{"formula": "PdAu", "sg": "Fd-3m", "case": "2 + 2 superlattice", "xc": "r²SCAN-L", "volume [Å³/atom]": 16.8}
{"formula": "HfGaSn2", "sg": "I4/mmm", "xc": "r²SCAN", "formation energy [eV/atom]": -0.04}
{"formula": "SrMg2Ge2", "sg": "I4/mmm", "xc": "GGA-PBEsol", "formation energy [eV/atom]": -0.48}
{"formula": "AgAu", "sg": "P4/nmm", "case": "2 + 2 superlattice", "xc": "GGA-PBEsol", "volume [Å³/atom]": 16.9}